{"compound": "Be3Zn3S2Se4", "space_group": "Cm, #8", "method": "PBEsol", "polycrystalline shear wave velocity [km/s]": 2.946, "Θ_D (elastic) [K]": 369.3}
{"compound": "Ir5RhSi4", "space_group": "C2/m, #12", "method": "MACE-MPA-0 (machine-learned potential)", "polycrystalline shear wave velocity [km/s]": 2.675, "Θ_D (elastic) [K]": 367.1}
{"compound": "Fe2Co3Sn", "space_group": "P-3m1, #164", "method": "HSE06", "polycrystalline shear wave velocity [km/s]": 3.322, "Θ_D (elastic) [K]": 468.1}
{"compound": "Li2ZnBrCl3", "space_group": "Cm, #8", "method": "PET-OMAD-S+D3(BJ) (machine-learned potential)", "polycrystalline shear wave velocity [km/s]": 1.663, "Θ_D (elastic) [K]": 198.2}
{"compound": "CaMnSiCO6", "space_group": "R3, #146", "method": "PET-OMat-S (machine-learned potential)", "polycrystalline shear wave velocity [km/s]": 2.891, "Θ_D (elastic) [K]": 416.6}
{"compound": "GdYO2F2", "space_group": "C2/m, #12", "method": "SevenNet-0 (machine-learned potential)", "polycrystalline shear wave velocity [km/s]": 2.960, "Θ_D (elastic) [K]": 409.8}
{"compound": "ordered KAuSe1.5S0.5", "space_group": "Amm2, #38", "method": "SevenNet-0 (machine-learned potential)", "polycrystalline shear wave velocity [km/s]": 1.031, "Θ_D (elastic) [K]": 113.0}
{"compound": "SrMg4O5", "space_group": "C2/m, #12", "method": "PBEsol", "polycrystalline shear wave velocity [km/s]": 4.244, "Θ_D (elastic) [K]": 625.5}
{"compound": "ordered MgYCuAs1.5P0.5", "space_group": "Cm, #8", "method": "PBEsol", "polycrystalline shear wave velocity [km/s]": 2.936, "Θ_D (elastic) [K]": 360.6}
{"compound": "Cs2KIn2I5", "space_group": "C2/m, #12", "method": "PET-MAD-S 1.6 (machine-learned potential)", "polycrystalline shear wave velocity [km/s]": 1.089, "Θ_D (elastic) [K]": 99.21}
{"compound": "K2ScInI4Br2", "space_group": "P-1, #2", "method": "PBEsol", "polycrystalline shear wave velocity [km/s]": 1.197, "Θ_D (elastic) [K]": 117.9}
{"compound": "Cu2CdSiS2TeSe", "space_group": "P1", "method": "MACE-MPA-0 (machine-learned potential)", "polycrystalline shear wave velocity [km/s]": 2.073, "Θ_D (elastic) [K]": 244.5}